DFT results

intermetallic WPd3 (Pmmn), (100) surface plane, film 9.0 angstroms in thickness
functional: DFT (PBEsol)
mean density of states in a window of roughly ±0.2 eV centred on EF: 0.834 states/eV per atom

V3Cu (Cmmm), (010) surface, 9.7 Å film
functional: r2SCAN meta-GGA
mean density of states in a window of roughly ±0.2 eV centred on EF: 0.979 states/eV per atom

intermetallic Au8ZnAl2 (P-1), (001) surface plane, film 6.6 angstroms in thickness
functional: HSE06 hybrid DFT
mean density of states in a window of roughly ±0.2 eV centred on EF: 0.244 states/eV per atom

intermetallic La3RhAg2In3 (P-62m), (10-10) surface plane, film 6.5 angstroms in thickness
functional: DFT (PBEsol)
remark: doubtful
mean density of states in a window of roughly ±0.2 eV centred on EF: 0.914 states/eV per atom

intermetallic LaIrIn2 (Cmcm), (001) surface plane, film 16.3 angstroms in thickness
functional: r2SCAN meta-GGA
mean density of states in a window of roughly ±0.2 eV centred on EF: 0.544 states/eV per atom

In3BiTe4 (I4/mmm), (100) surface, 15.6 Å film
functional: r2SCAN meta-GGA
mean density of states in a window of roughly ±0.2 eV centred on EF: 0.514 states/eV per atom

ordered W1.5Mo1.5Al (R32), (10-10) surface plane, film 4.0 angstroms in thickness
functional: DFT-LDA
mean density of states in a window of roughly ±0.2 eV centred on EF: 0.893 states/eV per atom

intermetallic RuCuAl2 (Fm-3m)
functional: HSE06 hybrid DFT
mean density of states in a window of roughly ±0.2 eV centred on EF: 0.315 states/eV per atom
⟨vF⟩: 8.735 10⁵ m/s